{"compound": "WTa5Cr2N8", "space_group": "Cm", "system": "on the lattice of WMo5Cr2N8", "method": "HSE06", "calculated band gap [eV]": 0.00}
{"compound": "Si7Sn", "space_group": "Cm", "method": "GFN1-xTB (tight binding)", "volume [Å³/atom]": 23.0}
{"compound": "GaGe2SbTe5", "space_group": "P3m1", "method": "LDA", "remark": "without LO-TO splitting", "highest zone-center phonon [cm-1]": 178}
{"compound": "Mo2Nb3W2", "space_group": "Fmm2", "system": "+1.5% biaxial strain in the (001) plane", "method": "PBEsol", "volume [Å³/atom]": 16.5}